crystal; functional; most stable charge with Fermi level in mid gap [e]
single Au adatom on a free-standing WSe2 (2H) monolayer at 2% biaxial compression; r2SCAN+rVV10; 0.00